First-principles data

Within PBEsol, MoPd (Pmma) is found to have a polycrystalline transverse sound velocity of 3.127 km/s and a θD^el of 425.2 K.